DFT results

Mg3Se4Te2Zn3 (P3m1) | AM05 | effective mass of electrons: 0.15 m_e
FO4RbSe (P-1), constrained to the RbSO4F lattice | r2SCAN | effective mass of electrons: 2.50 m_e
SrO2 (Pnma), at 10 GPa | r2SCAN | effective mass of electrons: 1.23 m_e
LuOSi (R-3m) | PBEsol (remark: doubtful) | effective mass of electrons: 0.73 m_e
C4H8N10O8 (P-1) | r2SCAN+D4 (remark: doubtful) | effective mass of electrons: 4.42 m_e
C2N2S3 (Pnma), on the lattice of C2N2Se3 | r2SCAN+D3(BJ) | effective mass of electrons: 0.91 m_e
SiN2 (Pa-3), +2.4% biaxial strain in the (001) plane | r2SCAN | effective mass of electrons: 0.61 m_e
Al4As4SZn (R3m) | PBEsol (remark: doubtful) | effective mass of electrons: 0.16 m_e